Simulation summary

Calculations on the S(Si)–Ge(Si) center in Si (charge +1, spin 1/2, about C3v symmetry, nucleus: Si with 1 S at 2.34 Å and 3 Si at 2.34 to 2.37 Å, 4.19 Å from the atom with the most spin, mean of 3 alike) with DD-PBE0 on HSE06 geometries (remark: the isotropic part lacks core polarization) yield an A_iso(²⁹Si) of -3.43 MHz and a b(²⁹Si) (A∥ = a + 2b) of -4.74 MHz. With r²SCAN, we obtain for LiIr3 [Imm2, #44] (remark: not checked against measurements) a specific Sharvin conductance, (001) plane of 0.833 ×10¹⁵ S/m², a specific Sharvin conductance, (100) plane of 1.17 ×10¹⁵ S/m², a specific Sharvin conductance, (010) plane of 0.709 ×10¹⁵ S/m², a specific Sharvin conductance, (110) plane of 1.16 ×10¹⁵ S/m², a specific Sharvin conductance, (101) plane of 1.10 ×10¹⁵ S/m² and a specific Sharvin conductance, (011) plane of 0.839 ×10¹⁵ S/m². Calculations on the reaction SiHF3* → SiHF2* + F* on Co/Si-terminated CoSi2(110) with harmonic transition-state theory on rev-vdW-DF2 (remark: this method missed its lab check on barriers; it probably has a faster way to split) yield a log10 of the rate constant of the forward reaction in s⁻¹ at 200 °C of 1.8, a log10 of the rate constant of the forward reaction in s⁻¹ at 300 °C of 3.5, a log10 of the rate constant of the forward reaction in s⁻¹ at 400 °C of 4.6, a log10 kb (s⁻¹ per site, unit coverages) at 300 °C of 1.0 and a log10 γ at 300 °C, γ = reaction probability per gas-surface collision of -10.1. Calculations on polar o-Hf0.25Zr0.75O2 with 6.25% of the cations replaced by Sr and 3.12% of the O sites left vacant as compensation (stress-free, one quasi-random Zr23Hf7Sr2O62 cell, single domain, axis 1 the long one and 3 along the polarization as counted from fluorite) with PBEsol (remark: not checked against measurements) yield a piezoelectric coefficient e33 of -1.41 C/m2, a piezoelectric coefficient e31 of -1.15 C/m2, a piezoelectric coefficient e32 of -1.83 C/m2, a piezoelectric coefficient e15 of -0.28 C/m2 and a piezoelectric coefficient e24 of 0.58 C/m2. Calculations on vacancy-assisted Cu migration in RhSi [Pnma, #62] (on Rh's site, paired with a vacancy of Rh, axes b < a < c) with PBEsol on r2SCAN geometries (remark: not checked against measurements) yield an Eb(solute–vacancy), with Eb > 0 for attraction of 0.48 eV. With rev-vdW-DF2//r2SCAN+rVV10, we obtain for the removal of one surface atom as H2O(g) on SrO-terminated (001) surface of tetragonal SrTiO3, bare before adsorbing 5.0 HCl per nm² (1.21 nm² cell) (remark: not checked against measurements; a rebuilt layer, which a real surface needn't reach; an upper bound) an energy cost of removal at the easiest site found, with any ligands abstracted from the surface of 1.70 eV. Calculations on a single Ru adatom at a B step (with a triangular microfacet), with Ni in every third site of its edge, of Ru(0001) with RPBE (remark: functionals disagree on its spin; the added element's arrangement is assumed) yield a total-energy difference, adatom at the base of the step minus adatom on the terrace of -0.410 eV. With HSE06 on r2SCAN geometries, we obtain for an O atom (bonded to 3 In and 1 Zn; 3.95 Å from the defect) at an O vacancy holding one H (charge +1; as H on metal; the missing O was bonded to 3 In and 1 Zn; nearest metals In at 2.1 Å, In at 2.2 Å, Zn at 2.2 Å, In at 2.4 Å and Ga at 2.9 Å) in amorphous In-Ga-Zn oxide (In:Ga:Zn = 3:1:1) (remark: such values missed their lab check; a learned potential made the glass) a ¹⁷O C_Q of -1.27 MHz.